r²SCAN+rVV10 predicts that manganese gallium oxide (MnGa2O4) (C2/m) (remark: not the ground state) has a largest on-site spin moment of 4.370 μB. In the lab, MnGa2O4 (cubic, Fd-3m) shows an ordered moment of 3.6 μB (for Mn, 4.2 K).
PBEsol predicts that intermetallic Hf7NbRh2Zn2 (I4/mmm) (dopants far apart) has an average DOS within approximately ±0.4 eV of the Fermi level of 0.655 states/eV per atom and an energy change ΔE on forming the pair from isolated defects of -0.011 eV.
HSEsol gives the (010) surface of CaMg5Cu2 (Immm) (12.3 Å film) (remark: doubtful: it includes the strain energy of another functional's geometry) a surface formation energy of 0.84 J/m².
PBEsol predicts that ScTa3Ru4 (P4/mmm) has a theoretical bandgap energy of 0.00 eV.
LDA predicts that Ir substituting for Pt (Ir_Pt) in intermetallic Pt2In3 (P-3m1) (1-in-12 replacement) (remark: doubtful: it includes the strain energy of another functional's geometry) has a substitution energy E_sub of 0.70 eV.
PBEsol predicts that Y substituting for Nb in Nb3Au (Pm-3n) (1 in 24) has a substitution energy E_sub of 0.36 eV.
MVS predicts that K2MgZrSeS3 (Pm) has a theoretical bandgap energy of 1.47 eV.
r²SCAN gives the (11-20) surface of TiZnGa (P-6m2) (12.5 Å film) a ⟨dNN⟩ of 2.562 angstrom, a slab thickness between the outermost nuclei of 10.97 angstrom and a shortest interatomic distance d_min of 2.400 angstrom.
r²SCAN gives Pd3AuIn (Cmcm) a formation energy of -0.34 eV per atom.
PBEsol predicts that magnesium manganese nickel nitride (MgMnNi2N) (P4/mmm) has a net magnetization of 0.35 μ_B/atom.
PBEsol+DMFT gives Ba3Rh2BiO9 (P-3m1) a largest persistent d-electron local moment in the paramagnet of 0.697 μB and a largest instantaneous d-shell magnetic moment of 1.514 μB.
r²SCAN+D3(BJ) predicts that a two-dimensional structure of niobium titanium tin sulfide (NbTi2SnS8) (C2) (1-layer) has an average DOS within approximately ±0.2 eV of the Fermi level of 0.358 states/eV per atom.
HSE06 predicts that a neutral Se-on-Si antisite in Y8Si3Te3Se (R-3m) (30-atom cell, from the pure elements) (remark: doubtful: it includes the strain energy of another functional's geometry) has a formation energy of -2.11 eV.
PBEsol predicts that the (10-10) facet of intermetallic Ta2PtAl3 (P63/mmc) (t_film = 4.5 Å) has an average DOS within approximately ±0.2 eV of the Fermi level of 1.018 states/eV per atom.
EV93 gives the (11-20) facet of hafnium lead carbide MAX phase (t_film = 5.0 Å) an average DOS within approximately ±0.2 eV of the Fermi level of 0.660 states/eV per atom.
B3PW91 predicts that cadmium magnesium zinc sulfide (Cd2Mg3ZnS6) (Pm) has a theoretical bandgap energy of 3.50 eV.